Computed values

- Pb2HfTiO6 in R3m: LAK conduction-band effective mass 1.46 mₑ